Computed values

Compound & Symmetry & Case & experimental value & Theory & Result \\
\hline
LuOCl & P4/nmm & - & - & r2SCAN+rVV10 & volumetric mass density 7.93 g/cc; energy above the lowest-energy combination of other phases 49 meV/atom; crystal binding energy relative to isolated atoms 6.32 eV/atom \\
BaLa$_{2}$Au$_{3}$Ge$_{3}$ & P$\bar{6}$m2 & NSP calculation & - & PBE & volumetric mass density 8.78 g/cc; crystal binding energy relative to isolated atoms 4.23 eV/atom; DOS at the Fermi level 0.41 per eV per atom \\
LaRhPb & P$\bar{6}$2m & - & - & PBE & volumetric mass density 10.18 g/cc; energy above the lowest-energy combination of other phases -60 meV/atom; crystal binding energy relative to isolated atoms 4.96 eV/atom; DOS at the Fermi level 1.08 per eV per atom \\
HfGeTe & P4/nmm & - & density = 9.88 g/cm³ (tetragonal, X-ray density) & r2SCAN & volumetric mass density 9.77 g/cc; energy above the lowest-energy combination of other phases 32 meV/atom; crystal binding energy relative to isolated atoms 4.90 eV/atom; DOS at the Fermi level 0.13 per eV per atom \\
AcGaGe & Imma & - & - & r2SCAN & volumetric mass density 7.93 g/cc; energy above the lowest-energy combination of other phases 8 meV/atom; crystal binding energy relative to isolated atoms 4.19 eV/atom; DOS at the Fermi level 0.25 per eV per atom \\
Au$_{2}$PbP$_{2}$ & Cmcm & - & - & r2SCAN & volumetric mass density 10.41 g/cc; crystal binding energy relative to isolated atoms 3.45 eV/atom; DOS at the Fermi level 0.345 per eV per atom \\
rhombohedral Au3RhCl6 & R-3 & - & - & r2SCAN & volumetric mass density 6.37 g/cc; energy above the lowest-energy combination of other phases -4 meV/atom; crystal binding energy relative to isolated atoms 2.90 eV/atom \\
HgBe$_{2}$F$_{6}$ & C2/c & - & - & r2SCAN+rVV10 & volumetric mass density 5.33 g/cc; energy above the lowest-energy combination of other phases 59 meV/atom; crystal binding energy relative to isolated atoms 4.35 eV/atom \\
ReAlSi & I4mm & - & - & r2SCAN & volumetric mass density 9.94 g/cc; energy above the lowest-energy combination of other phases 13 meV/atom; crystal binding energy relative to isolated atoms 5.73 eV/atom \\
YCBr & C2/m & - & - & optB86b-vdW & volumetric mass density 4.68 g/cc; DOS at the Fermi level 0.28 per eV per atom \\
CaAcPtGe & Amm2 & - & - & r2SCAN & volumetric mass density 8.25 g/cc; crystal binding energy relative to isolated atoms 4.74 eV/atom; DOS at the Fermi level 0.478 per eV per atom \\
K$_{2}$CdP$_{2}$O$_{7}$ & C2 & - & - & r2SCAN & volumetric mass density 3.33 g/cc; energy above the lowest-energy combination of other phases 39 meV/atom; crystal binding energy relative to isolated atoms 4.75 eV/atom \\
NaBaSb & P4/nmm & - & - & r2SCAN+rVV10 & volumetric mass density 4.47 g/cc; crystal binding energy relative to isolated atoms 3.10 eV/atom \\
sodium lanthanum sulfide & Cm & - & - & r2SCAN & volumetric mass density 3.69 g/cc; crystal binding energy relative to isolated atoms 4.85 eV/atom \\
Fe$_{3}$CdAlB$_{3}$ & Cmcm & - & - & r2SCAN & volumetric mass density 6.97 g/cc; energy above the lowest-energy combination of other phases 64 meV/atom; crystal binding energy relative to isolated atoms 4.85 eV/atom; DOS at the Fermi level 0.19 per eV per atom \\
CaCuAl$_{9}$ & P4/nmm & NSP calculation & - & r2SCAN & volumetric mass density 3.03 g/cc; crystal binding energy relative to isolated atoms 3.55 eV/atom; DOS at the Fermi level 0.392 per eV per atom \\